Computed values

crystal, space group, functional, result
Y10Al4Ge11, C2/m, r²SCAN, ρ × λ (worst axis) 36.1 ×10⁻¹⁶ Ω m²
Y6NiAl2, P-62m, r²SCAN, ρ × λ (worst axis) 65.8 ×10⁻¹⁶ Ω m²; transport spin polarization 9 %